Computed values

The point defect Al_{Ge} in alpha-quartz germanium dioxide (charge +1, spin 1, about C2 symmetry, nucleus: Ge with 4 O at 1.72 to 1.75 Å, 3.76 Å from the atom with the most spin, mean of 2 alike) was studied in HSE06 hybrid DFT, where its C_Q(⁷³Ge) equals 11.2 MHz, its EFG asymmetry parameter η equals 0.43, its ∫(ρ↑ − ρ↓) dV over the atom's Voronoi cell equals 0.000 electrons, its s-projected spin magnetization within the atom's PAW sphere equals -0.001 electrons and its integrated d spin density inside the atomic PAW sphere equals 0.001 electrons.
Ge on Al's site next to Zr on Al's site in α-Al2O3 (R-3c) (charge +1, spin 1/2, about C3 symmetry, nucleus: Ge with 3 O at 1.82 Å, part of the defect and with the most spin) was studied in DD-PBE0 on HSE06 geometries (remark: this charge is never the stable one), where its C_Q(⁷³Ge) equals 20.8 MHz and its ∫(ρ↑ − ρ↓) dV over the atom's Voronoi cell equals 0.386 electrons.
Within HSE06 hybrid DFT, Ge_{Al}-Zr_{Al} in wurtzite aluminum nitride (P6_3mc) (charge -1, spin 1/2, about Cs symmetry, nucleus: Ge with 3 N at 1.98 to 2.00 Å and 1 Zr at 2.60 Å, part of the defect, 2.6 Å from the atom with the most spin) is found to have a C_Q(⁷³Ge) of 68.5 MHz, an EFG asymmetry parameter η of 0.35, a ∫(ρ↑ − ρ↓) dV over the atom's Voronoi cell of 0.129 electrons, a s-projected spin magnetization within the atom's PAW sphere of -0.017 electrons, an integrated p spin density inside the atomic PAW sphere of 0.026 electrons and an integrated d spin density inside the atomic PAW sphere of 0.018 electrons.
Within r2SCAN on HSE06 geometries, Ge_{La}-Ge_{La} in A-type lanthanum oxide (charge +1, spin 1/2, about C1 symmetry, nucleus: Ge with 4 O at 1.75 to 1.79 Å, part of the defect, 3.76 Å from the atom with the most spin) (remark: this charge is never the stable one) is found to have a C_Q(⁷³Ge) of -19.7 MHz and a ∫(ρ↑ − ρ↓) dV over the atom's Voronoi cell of 0.001 electrons.